* tetragonal Cu₂Rh₄Sc₂B [No. 139], neutral antisite scandium on the rhodium sublattice, 36-site supercell: r2SCAN mean density of states in a window of roughly ±0.4 eV centred on E_F 0.264 states/eV per atom
* orthorhombic CuCa₂O₃ [No. 71]: SOGGA mean density of states in a window of roughly ±0.4 eV centred on E_F 0.127 states/eV per atom
* AgCuAu2Sn2 [Cmme]: r2SCAN+SOC mean density of states in a window of roughly ±0.4 eV centred on E_F 0.303 states/eV per atom
* rhombohedral Al₂Ti₃Hf₂C₃ [No. 166], tantalum replacing titanium (3-fold site), substituted fraction x = 1/12: PBEsol mean density of states in a window of roughly ±0.4 eV centred on E_F 0.324 states/eV per atom
* monoclinic NbVO₄ [No. 8], neutral antisite vanadium on the niobium sublattice (site 2 of 2), 36-site supercell: PBEsol mean density of states in a window of roughly ±0.4 eV centred on E_F 0.359 states/eV per atom, near-E_F spin polarization 77.27 %, total magnetization of the cell 11.92 μB, largest on-site spin moment 1.341 μB
* tetragonal AlRh₃ [No. 139]: PBEsol mean density of states in a window of roughly ±0.4 eV centred on E_F 0.865 states/eV per atom
* V5Cr [Cmmm], Mn substituting for V (site 2 of 3), 10% Mn: r2SCAN mean density of states in a window of roughly ±0.4 eV centred on E_F 1.123 states/eV per atom
* tetragonal InPdTiMg [No. 99]: r2SCAN mean density of states in a window of roughly ±0.4 eV centred on E_F 0.730 states/eV per atom